Calculated properties

intermetallic Pd3AuSn6 [R-3m] by r2SCAN+SOC → mean density of states in a window of roughly ±0.2 eV centred on E_F 0.327 states/eV per atom
L21 NbNi2Sn by HSE12s → mean density of states in a window of roughly ±0.2 eV centred on E_F 0.340 states/eV per atom, avg. Fermi velocity v_F 6.267 10⁵ m/s
Sc3Pt2In [P4/mmm], (101) surface, 9.4 Å film by DFT-PBEsol → mean density of states in a window of roughly ±0.2 eV centred on E_F 0.764 states/eV per atom
rock-salt plutonium monotelluride by PBEsol+SOC → mean density of states in a window of roughly ±0.2 eV centred on E_F 3.395 states/eV per atom, largest local spin magnetic moment μ_spin 5.024 Bohr magnetons, magnitude of the largest atomic orbital magnetic moment 2.272 Bohr magnetons
LaNiAs2 (lanthanum nickel arsenide) [P4/nmm], (100) slab, slab thickness = 9.9 Å by BLYP → mean density of states in a window of roughly ±0.2 eV centred on E_F 0.792 states/eV per atom
(110)-oriented intermetallic MnPtCuAl surface [F-43m], slab thickness = 8.5 Å by DFT-r2SCAN → mean density of states in a window of roughly ±0.2 eV centred on E_F 0.413 states/eV per atom, near-E_F spin polarization -5.55 %, largest local spin magnetic moment μ_spin 4.304 Bohr magnetons
Cu7In6 [R-3m], (10-11) surface, 4.4 Å film by DFT-r2SCAN → mean density of states in a window of roughly ±0.2 eV centred on E_F 0.467 states/eV per atom
IrNi2Sb6 (iridium nickel antimonide) [P-31m], (10-11) slab, slab thickness = 11.3 Å by r2SCAN+rVV10 → mean density of states in a window of roughly ±0.2 eV centred on E_F 0.415 states/eV per atom
LaAlGe2 [Cmcm], (001) surface, 9.4 Å film by DFT-PBEsol (remark: doubtful) → mean density of states in a window of roughly ±0.2 eV centred on E_F 0.334 states/eV per atom
(001)-oriented intermetallic ZrTa8Nb2 surface [C2/m], slab thickness = 7.1 Å by DFT-HSE06 → mean density of states in a window of roughly ±0.2 eV centred on E_F 0.806 states/eV per atom
intermetallic ZrPt5Zn4 [P4/mmm] by DFT (LDA) → mean density of states in a window of roughly ±0.2 eV centred on E_F 0.353 states/eV per atom
Pd5Cu2Sb (palladium copper antimonide) [I4/mmm], (100) slab, slab thickness = 4.0 Å by r2SCAN+SOC (remark: doubtful) → mean density of states in a window of roughly ±0.2 eV centred on E_F 0.610 states/eV per atom
PdSbF6 [Fm-3m] by WC (remark: doubtful: this method may have relaxed the cell to another structure than the given one) → mean density of states in a window of roughly ±0.2 eV centred on E_F 0.478 states/eV per atom
In3Ga2Te5 [I4/mmm] by HSEsol → mean density of states in a window of roughly ±0.2 eV centred on E_F 0.376 states/eV per atom
Y3Co2, (0001) film, about 12 Å thick by DFT-HSE06 → mean density of states in a window of roughly ±0.2 eV centred on E_F 0.651 states/eV per atom
Mg2Pd3Sb (magnesium palladium antimonide), film, in (11-20) orientation,, around 9 Å in thickness, indices relative to the ordered structure's axes, outermost Mg exchanged for Ca by DFT-HSE06 → mean density of states in a window of roughly ±0.2 eV centred on E_F 0.349 states/eV per atom